According to r2SCAN+U fit to orders, CaVO$_{2}$ [#166] (transition: Néel) has a Curie–Weiss temperature Θ$_{CW}$ from exchange parameters fitted to magnetic orderings of -791 K.